Computed values

compound, space group, functional, bulk elastic modulus [GPa]
scandium tungsten nitride Sc3WN, Pm-3m, r²SCAN, 125
LiMg4Pd4GeSb3, R3m, r2SCAN+rVV10, 92
CdPo, F-43m, r2SCAN+rVV10, 37
K2YHf2O2N3, R-3m, r²SCAN, 121
TlNbO2Br2, Amm2, r2SCAN+rVV10, 57
ordered Nb3Sn0.25Ge0.75, Fm-3, r²SCAN, 180
InGa2P3, I-4m2, r2SCAN+rVV10, 83
Li5Zn2Ni3In5O15, Cmcm, r²SCAN, 126